Computed values

DFT-LDA predicts that SrAl₂Te₄ (P4/nbm) (-3% biaxial strain in the (110) plane, other dimensions held) has an energy relative to the unstrained structure of 17.51 meV atom⁻¹ and a mean in-plane stress (negative in compression) of -3.031 GPa.
HSE06 hybrid DFT predicts that Ga₂AsBi (I-42d) has a volume of 27 Å^3/atom.
AM05 predicts that Li₂GeN₂ (I4/mmm) has a theoretical direct band gap of 2.273 eV.
PET-MAD-S 1.6 (machine-learned potential) gives Cu₄Si (Cmmm) a bulk modulus B of 125 GPa.
DFT (PBEsol) predicts that Zn4SSe3 (P-4m2) has a G_Hill of 29.80 GPa, a VRH Young's modulus of 78.10 GPa, a C11 of 117.2 GPa, a C12 of 33.74 GPa and a C13 of 55.96 GPa.
SOGGA gives C49 hafnium disilicide (Cmcm) a DOS within ~0.2 eV of E_F of 0.230 states/eV per atom.
r2SCAN meta-GGA predicts that InTlAl3Sb5 (Imm2) has a conduction-band effective mass of 0.05 m_e.
r2SCAN meta-GGA gives MgLi2SnTe4 (I-4) a theoretical direct band gap of 1.769 eV.
DFT (PBEsol) gives ZrTaSi (P4/nmm) an E_f of -0.8 eV atom⁻¹.
DFT (PBEsol) gives Cs₂SrCdBi₂ (P-4m2) a volume of 42 Å^3/atom.
vdW-DF3-opt2 gives SrAg (R-3m) a DOS within ~0.2 eV of E_F of 0.593 states/eV per atom and an avg. Fermi velocity v_F of 5.138 10⁵ m/s.
HSE06 hybrid DFT predicts that SnHfSiGeO7 (P1) (-2.4% uniaxial strain along [001]) has a theoretical direct band gap of 4.186 eV.
PET-OMAD-S+D3(BJ) (machine-learned potential) gives Ga₂AlNP₂ (P3m1) (+3% biaxial strain in the (0001) plane, other dimensions held) an energy relative to the unstrained structure of 20.05 meV atom⁻¹ and a mean in-plane stress (negative in compression) of 6.056 GPa.
vdW-DF3-opt1 gives TaMo₂N (C2/m) a DOS within ~0.2 eV of E_F of 0.562 states/eV per atom and an avg. Fermi velocity v_F of 4.797 10⁵ m/s.
DFT (PBEsol) gives Nb3Rh (Pm-3n) (-1% uniaxial strain along [110]) a wavenumber of the lowest-lying optical phonon at the Brillouin zone centre (negative if imaginary) of 107.1 cm-1.
PET-OMAD-S (machine-learned potential) gives In5GaAs2Sb4 (C2) a volume of 31 Å^3/atom.
HSE06 hybrid DFT predicts that NiCu₂ (P-3m1) (+2.25% uniaxial strain along [11-20], other dimensions held) (remark: without LO-TO splitting) has a highest Γ-point phonon frequency of 242 cm-1.
SOGGA11 gives Zr₂InS (R3m) a DOS within ~0.2 eV of E_F of 0.558 states/eV per atom and an avg. Fermi velocity v_F of 3.799 10⁵ m/s.
r2SCAN meta-GGA gives MgSbSe₂I (C2/m) (+1.6% uniaxial strain along [100], other dimensions held) a theoretical direct band gap of 1.578 eV.
DFT (PBEsol) predicts that CdGa₄P₄S (R3m) has a hole effective mass (harmonic mean over directions) of 0.231 m_e, a G_Hill of 43.42 GPa, a VRH Young's modulus of 110.2 GPa, a C11 of 144.6 GPa and a C12 of 47.83 GPa.
r2SCAN meta-GGA predicts that BaCaPd (P2₁/m) has a DOS within ~0.2 eV of E_F of 0.468 states/eV per atom.
r2SCAN meta-GGA predicts that AgInSTe (Cc) has a volume of 29 Å^3/atom.
r2SCAN meta-GGA predicts that SrMgSeTe (R3m) has a theoretical direct band gap of 2.479 eV.
r2SCAN meta-GGA predicts that Cs₂NaLiTe₂ (P-4m2) has a static relative permittivity of 9.